* YB2/O-terminated diamond(111): r²SCAN γ_int -5.97 J/m²
* Be/c-BN(001): r²SCAN γ_int 2.16 J/m²
* Ni2Ge on N-terminated diamond(001): r²SCAN γ_int 3.39 J/m²
* Zn/GaAs(110): r²SCAN γ_int 0.69 J/m²
* Rh2Si/AlAs(001): r²SCAN γ_int 0.85 J/m²
* TaSi2/ZnO(000-1): r²SCAN γ_int -0.02 J/m²
* Sr on InAs(001): r²SCAN γ_int -3.70 J/m²
* CoSi/Si(100), with interfacial Ga: r²SCAN γ_int 1.50 J/m²
* HfNi2Ga/β-Ga2O3(001): r²SCAN γ_int 0.26 J/m²
* PtGe/ZnO(0001): r²SCAN γ_int 1.21 J/m²
* VSi2/3C-SiC(110): r²SCAN γ_int 2.65 J/m²
* RhO2/BP(001): r²SCAN γ_int -2.74 J/m²
* Ca5Sb3/β-Ga2O3(-201): r²SCAN γ_int -1.37 J/m²
* Ta/AlN(0001): r²SCAN γ_int 1.99 J/m²
* IrSi/ZnS(110): r²SCAN γ_int 1.82 J/m²
* MoB/diamond(100): r²SCAN γ_int 5.07 J/m²
* Pd3Sn/3C-SiC(100): r²SCAN γ_int 1.24 J/m²
* Nb5Si3 on AlN(0001): r²SCAN γ_int 2.72 J/m²
* Ni2Si/BP(001): r²SCAN γ_int 1.30 J/m²
* Nb4N5/GaAs(110): r²SCAN γ_int 1.59 J/m²
* CoSi2/Si(100), with interfacial Ag: r²SCAN γ_int 1.32 J/m²
* PdGe on ZnSe(001): r²SCAN γ_int 1.01 J/m²
* Au5Sn/SiGe(100): r²SCAN γ_int 0.27 J/m²
* Ru2Si/ZnTe(001): r²SCAN γ_int 1.53 J/m²